| compound | symmetry | case | theory | result |
|---|---|---|---|---|
| CdLi₂Sn | P-6m2, #187 | - | r2SCAN | unit cell dimension a 4.429 angstrom; unit-cell parameter c 4.943 angstrom; theoretical density 4.845 g cm⁻³; mean NN distance 2.632 angstrom |
| N₆TaW₅ | P3m1, #156 | fixed TaNb₅N₆ cell | r2SCAN | calculated energy band gap 0.00 eV |